| compound | case | theory | remark | indium-115 quadrupole coupling constant eQV_zz/h [MHz] | net unpaired spin inside the atomic Voronoi polyhedron [electrons] |
|---|---|---|---|---|---|
| c-In2O3 | Be at the In position, charge 0, spin 1/2, on the In site with 6 O at a mean 2.19 Å, about C1 symmetry, nucleus: In with 6 O at 2.18 to 2.20 Å, 3.7 Å from the atom with the most spin | PBEsol on HSE06 geometries | a lower, rearranged state exists | 147 | -0.001 |